DFT results

formula; symmetry; theory; nearest neighbours (Zr–Te) [Å]; nearest neighbours (Pa–Te) [Å]; nearest neighbours (K–Te) [Å]
K4Pa3ZrTe8; R-3m; r²SCAN+rVV10; 3.02; 3.12; 3.42